Ag2InBiI6 in R3, no. 146, on the lattice of K2InBiI6 by r2SCAN -> calculated bandgap energy 2.14 eV
LiNa2F6 in P321 by LAK -> calculated bandgap energy 0.00 eV